First-principles data

1. homogeneous gas reaction in which TiH2Cl2 and BH3 swap ligands to yield TiH3Cl and BH2Cl: CCSD(T)//ωB97X-D3(BJ) (remark: not checked against measurements) 298 K reaction enthalpy 117.9 kJ/mol
2. the gas-phase abstraction GeH4 + F → GeH3 + HF: PBE0-D3(BJ)//ωB97X-D3(BJ) 298 K reaction enthalpy -204.2 kJ/mol
3. abstraction reaction MoOCl4 + GeH3 → MoOCl3 + GeH3Cl in the gas phase: CCSD(T)//ωB97X-D3(BJ) (remark: the same calculation in ωB97M-V missed its lab check on transition metals' reaction enthalpies) 298 K reaction enthalpy -210.9 kJ/mol
4. homogeneous gas reaction in which TaBr5 and GeH4 swap ligands to yield TaHBr4 and GeH3Br: PBE0-D3(BJ)//ωB97X-D3(BJ) (remark: not checked against measurements) 298 K reaction enthalpy 40.2 kJ/mol